Formula; Symmetry; System; experimental value; Theory; Result
fcc Ru; -; (111) surface plane, 19.6 Å film; -; DFT-PBEsol; γ_surf 2.83 J/m^2
ordered Ba0.5Sr0.5Cd; Fm-3m; -; -; DFT (LDA); E_form -0.31 eV per atom
TiPt2NiSi4; Pm; Al substituting for Si (site 3 of 4), 25% Al; -; DFT-PBEsol; DOS within ~0.4 eV of E_F 0.478 states/eV per atom
Ta2O5; Cmmm; (010) surface plane, 19.7 Å film; Ta2O5 (phase not stated): electron affinity = 3.3 eV; DFT-PBEsol; electron affinity 4.80 eV
PtTe2; P-3m1; P substituting for Te, 1 in 18; -; DFT-PBEsol; DOS within ~0.4 eV of E_F 0.353 states/eV per atom
Ta3VZr4C4N4; P3m1; -; -; SevenNet-l3i5 (machine-learned potential); E_form -0.71 eV per atom
CoNiGeSi; Pmc21; (010) surface, 5.8 Å film; -; DFT-PBEsol; work function Φ 4.44 eV
wurtzite CdS; P63mc; (10-10) surface, 10.7 Å film; bulk CdS (P63mc): band gap = 2.42 eV (bulk); HSE06@PBE; computed lowest direct band-gap energy E_dir 2.324 eV